DFT results

| compound | symmetry | theory | remark | E$_f$ [eV/atom] | observed |
|---|---|---|---|---|---|
| trigonal Al$_2$NP | P3m1 | r2SCAN+SOC | doubtful: it includes the strain energy of another functional's geometry | -0.54 | - |
| tetragonal InGaS$_2$ | P4/mmm | RPBE | - | -0.39 | - |
| trigonal YYbAl$_2$O$_6$ | P$\bar{3}$m1 | MACE-MPA-0 (machine-learned potential) | - | -3.12 | - |
| PbMgO2 | P4mm | LDA | - | -1.73 | - |
| LaScAl2O6 | R32 | PBE | - | -3.20 | - |
| orthorhombic W$_2$MoO$_9$ | Cmmm | PBE | - | -2.06 | - |
| rhombohedral Li$_3$Ni$_3$AgO$_8$ | R$\bar{3}$m | PBE | doubtful: it includes the strain energy of another functional's geometry | -0.94 | - |
| NiCu2 | Fm-3m | r²SCAN | doubtful: it includes the strain energy of another functional's geometry | 0.49 | - |
| monoclinic Al$_3$PAsSb | Cm | SevenNet-0 (machine-learned potential) | - | -0.42 | - |
| monoclinic Zn$_2$InAl$_3$O$_8$ | Cm | LDA | doubtful: it includes the strain energy of another functional's geometry | -2.40 | - |
| rhombohedral Na$_2$SnTeO$_6$ | R$\bar{3}$ | PBE | - | -1.45 | - |
| hexagonal GaTaC$_2$ | P6$_3$mc | PBE | - | 0.28 | - |
| tetragonal perovskite barium titanate | - | PW91 | - | -3.31 | formation enthalpy = -1659.8 kJ/mol (298 K) |
| Th2Si | I4/mcm | r2SCAN+SOC | - | -0.57 | - |
| orthorhombic CdMgBr$_2$I$_2$ | Pmm2 | LDA | - | -1.22 | - |
| hexagonal GaP (gallium phosphide) | P6$_3$/mmc | MACE-MPA-0 (machine-learned potential) | - | -0.03 | GaP (zincblende, F-43m): formation enthalpy = -102.5 kJ/mol (300 K) |